Simulation summary

Calculations on monoclinic AuIn₃ in C2/m with r2SCAN (remark: doubtful) yield a ⟨vF⟩ of 10.04 10⁵ m/s.
Calculations on orthorhombic calcium trisulfide in Pmm2 (at p = 2 GPa) with PBEsol yield a ⟨vF⟩ of 13.56 10⁵ m/s.
With r2SCAN+D3(BJ), we obtain for As in Pm-3m a ⟨vF⟩ of 17.39 10⁵ m/s.
With PBEsol, we obtain for orthorhombic CdIn in Pmmn (-3% equibiaxial strain in (001)) (remark: doubtful) a ⟨vF⟩ of 11.44 10⁵ m/s and an E_strain of 4.431 meV per atom.
With PBE+D3(BJ), we obtain for trigonal SnSbBr in P3m1 a ⟨vF⟩ of 3.964 10⁵ m/s.
Calculations on δ-niobium nitride with r2SCAN yield a ⟨vF⟩ of 8.990 10⁵ m/s.
Calculations on face-centered cubic lanthanum with r2SCAN yield a ⟨vF⟩ of 4.139 10⁵ m/s.
Calculations on tetragonal Al₃Sn in I4/mmm with PBEsol (remark: doubtful) yield a ⟨vF⟩ of 10.90 10⁵ m/s.
Calculations on rhombohedral PbHgSe₂ in R3̄m with LDA (VWN) yield a ⟨vF⟩ of 4.937 10⁵ m/s.
Calculations on rhombohedral PdAu in R3̄m (+2.4% [11̄00] uniaxial strain, lateral dimensions fixed) with r2SCAN yield a ⟨vF⟩ of 5.149 10⁵ m/s.
With PBE, we obtain for orthorhombic Ag₂InSn in Cmmm (+2% equibiaxial strain in (010)) a ⟨vF⟩ of 10.34 10⁵ m/s, an E_strain of 2.764 meV per atom and an average in-plane stress (σxx + σyy)/2 (tensile > 0) of 1.395 GPa.
With PBEsol, we obtain for delafossite copper scandium oxide in R3̄m (at p = 6 GPa) (remark: doubtful) a ⟨vF⟩ of 1.761 10⁵ m/s.
With PBE+D3(BJ), we obtain for 4H-silver (sheared by +3% between the [0001] and [112̄0] axes) a ⟨vF⟩ of 13.27 10⁵ m/s.
With r2SCAN, we obtain for NaCu2 in P6/mmm (remark: doubtful) a ⟨vF⟩ of 10.06 10⁵ m/s.
Calculations on hcp Pb in P63/mmc with r2SCAN (remark: doubtful) yield a ⟨vF⟩ of 10.68 10⁵ m/s.
With rev-vdW-DF2, we obtain for hexagonal zirconium nitride in P6₃/mmc (remark: doubtful) a ⟨vF⟩ of 4.584 10⁵ m/s.